First-principles data

tetragonal Ba2Y2Bi2S(100) (#139), 12.9 Å thick layer; HSE12s; electronic DOS in a window of about ±0.2 eV centered on the Fermi energy 0.802 states/eV per atom
YFBr2, V_{Br}[0] center in a sheet, 36-atom supercell; AM05; net spin magnetisation per cell 0.991 μ_B; largest on-site spin moment 0.374 μ_B
monoclinic TiSi2 (#15), Mo_{Si} center (12-fold site), 1 out of 20; MACE-MPA-0 (machine-learned potential); substitutional energy 1.16 eV
Ni2Pt2Al5Si3 (Fmm2); DFT (LDA) (remark: doubtful: it includes the strain energy of another functional's geometry); enthalpy of formation -0.65 eV per atom
YTi2Ga2 (I4/mmm), (100) surface, 4.0 Å film; HISS; electronic DOS in a window of about ±0.2 eV centered on the Fermi energy 0.389 states/eV per atom; spin polarization near EF -3.90 %; largest on-site spin moment 1.419 μ_B
trigonal Mg3Sc9O2 (#164), Cu_{Mg} center (site 2 of 2), 1 out of 6; DFT-r2SCAN; substitutional energy -0.04 eV
rhombohedral MgCN2 (#166), Se_{Mg} center, 12.5% Se doping; TPSSh; computed width of the largest electronic gap close to EF 2.654 eV; computed HOMO-LUMO gap 2.654 eV
tetragonal Sr2FeO3Br (#129), 2D form, 1-layer slab; r2SCAN+D3(BJ); cleaving energy 0.33 J m-2